DFT results

compound  space group  case  method  hole mass (harmonic mean over directions) [m_e]
MoWSSe3  P2_1/m  2D sheet, 1 layer thick  rev-vdW-DF2  0.555
Ga2AlS3  Cm  -  TASK  1.093